gas-phase dissociative ionization e⁻ + SiMe2(SiMe3) → SiMe2⁺ + SiMe3 + 2 e⁻ by r2SCAN-D4//ωB97X-D3(BJ) (remark: not checked against measurements) → thermochemical threshold energy at 0 K 9.99 eV
HCl adsorbed on aminated monoclinic HfO2(001), with 3.8 bridging NH2 and 3.8 bridging OH per nm², coverage 0.95 per nm², reacted: split into Cl (on Hf) and H (on O), 1 Cl-H bond opened by HSE06-D3//r2SCAN+rVV10 (remark: not checked against measurements; the surface is metastable, as it has a lower form; other products may be lower) → reactive adsorption energy from the gas (negative if exothermic) -1.51 eV
I adsorbed on clean Al(110), coverage 6.7 nm⁻², reaction HI(g) → I(surface) + 1/2 H2(g), simulation cell with a 0.90 nm² cross-section parallel to the surface by RPBE//r2SCAN+rVV10 (remark: r2SCAN+rVV10 missed its lab check) → mean reaction energy (from zero up to this coverage) -1.00 eV
t-HfO2 (101) slab in vacuum (P42/nmc, 6 cation layers), indexed on a 3.6 × 3.6 × 5.2 Å cell, bare, doped with 1 Al for Hf and 1 F for O per 45 Å² cell, dopants in the middle layers by r2SCAN on r2SCAN+rVV10 geometries (remark: not checked against measurements; the doped film is only metastable) → solution energy (taking up corundum and HF and giving off monoclinic HfO2 and H2O) 0.045 eV per Al, magnitude of the change on doping in the vacuum-level step 0.18 eV
Si–N bond-breaking reaction between H2F3⁻ and a cluster mimicking silicon nitride (Si(NH2)3-N(SiH3)2) under aqueous conditions, 3 extra explicit H2O, [etchant] = 1 M, associative pathway by r2SCAN-D4/SMD//B3LYP-D4 (remark: this method missed its lab check; the change with temperature is unreliable; probably overstates the barrier, as another protonated group would leave first; ωB97M-V's Si-N barriers are far below those from measured etch rates) → log10 of the Eyring rate per bond in s⁻¹ (80 °C, 1 mol/L of etchant) 1.0
In2O3 (amorphous), O atom (bonded to 4 In at 2.06 to 2.45 Å) (the higher in coupling of 2 such), quenched structure 2, no defects by HSE06 on r2SCAN geometries (remark: such values missed their lab check; a learned potential made the glass) → quadrupole coupling C_Q of ¹⁷O 3.15 MHz
subsurface interstitial C under the Ir(111) surface, 1.7 C atoms/nm², most stable site 2.15 to 4.3 Å deep by BEEF-vdW on rescaled rev-vdW-DF2 geometries (remark: the same calculation in rev-vdW-DF2 missed its lab check on pure metals) → absorption energy (C taken from gaseous CH4 minus 2 H2, negative if exothermic) 3.49 eV, energy relative to C on the surface 1.93 eV
elementary step CH3N(CH3)CH2CHN(CH3)CH3* → CH3N(CH3)CHCHN(CH3)CH3* + H* on the Ni-terminated (100) surface of δ-Ni2Si (axes b < a < c) by rev-vdW-DF2 (remark: not checked against measurements) → reaction energy (each species adsorbed separately) 0.19 eV